Computed values

Ca2AmNbO6 (Pc)
functional: r2SCAN shifted to the HSE06 gap
photon energy at which the direct absorption coefficient reaches 1 μm⁻¹: 3.25 eV
computed offset of the absorption onset above the band gap: 0.07 eV
photon energy at which the direct absorption coefficient reaches 10 μm⁻¹: 3.39 eV
coefficient of direct absorption for 589 nm light: 0.00 per μm
ideal solar cell efficiency for a 0.5 μm thick absorber with direct absorption only: 2.1 %

C9H13N3O (P-1)
functional: r2SCAN+rVV10 shifted to the HSE06 gap
photon energy at which the direct absorption coefficient reaches 1 μm⁻¹: 4.18 eV
computed offset of the absorption onset above the band gap: 0.01 eV
photon energy at which the direct absorption coefficient reaches 10 μm⁻¹: 4.41 eV
coefficient of direct absorption for 589 nm light: 0.00 per μm
ideal solar cell efficiency for a 0.5 μm thick absorber with direct absorption only: 0.0 %

Nd3NiAlS7 (P63)
functional: r2SCAN shifted to the HSE06 gap
remark: 4f levels left out
photon energy at which the direct absorption coefficient reaches 1 μm⁻¹: 3.02 eV
computed offset of the absorption onset above the band gap: 0.10 eV
photon energy at which the direct absorption coefficient reaches 10 μm⁻¹: 3.12 eV
coefficient of direct absorption for 589 nm light: 0.00 per μm
ideal solar cell efficiency for a 0.5 μm thick absorber with direct absorption only: 4.0 %

Cd(NH3)2B6O10N2H6 (Fdd2)
functional: r2SCAN+rVV10 shifted to the HSE06 gap
photon energy at which the direct absorption coefficient reaches 1 μm⁻¹: 6.91 eV
computed offset of the absorption onset above the band gap: 0.76 eV
photon energy at which the direct absorption coefficient reaches 10 μm⁻¹: 7.64 eV
coefficient of direct absorption for 589 nm light: 0.00 per μm
ideal solar cell efficiency for a 0.5 μm thick absorber with direct absorption only: 0.0 %

Mg2AtBr3 (P-3m1)
functional: r2SCAN+rVV10 shifted to the HSE06 gap
photon energy at which the direct absorption coefficient reaches 1 μm⁻¹: 4.62 eV
computed offset of the absorption onset above the band gap: 0.07 eV
photon energy at which the direct absorption coefficient reaches 10 μm⁻¹: 5.34 eV
coefficient of direct absorption for 589 nm light: 0.00 per μm
ideal solar cell efficiency for a 0.5 μm thick absorber with direct absorption only: 0.0 %

C8H14O10 (P2_1/c)
functional: r2SCAN+rVV10 shifted to the HSE06 gap
photon energy at which the direct absorption coefficient reaches 1 μm⁻¹: 6.72 eV
computed offset of the absorption onset above the band gap: 0.04 eV
photon energy at which the direct absorption coefficient reaches 10 μm⁻¹: 7.63 eV
coefficient of direct absorption for 589 nm light: 0.00 per μm
ideal solar cell efficiency for a 0.5 μm thick absorber with direct absorption only: 0.0 %

LaHI2 (R3m)
functional: r2SCAN+rVV10 shifted to the HSE06 gap
photon energy at which the direct absorption coefficient reaches 1 μm⁻¹: 4.08 eV
computed offset of the absorption onset above the band gap: 0.07 eV
photon energy at which the direct absorption coefficient reaches 10 μm⁻¹: 4.40 eV
coefficient of direct absorption for 589 nm light: 0.00 per μm
ideal solar cell efficiency for a 0.5 μm thick absorber with direct absorption only: 0.0 %

gamma-sodium aluminum dioxide
functional: r2SCAN shifted to the HSE06 gap
photon energy at which the direct absorption coefficient reaches 1 μm⁻¹: 6.30 eV
computed offset of the absorption onset above the band gap: 0.84 eV
photon energy at which the direct absorption coefficient reaches 10 μm⁻¹: 6.74 eV
coefficient of direct absorption for 589 nm light: 0.00 per μm
ideal solar cell efficiency for a 0.5 μm thick absorber with direct absorption only: 0.0 %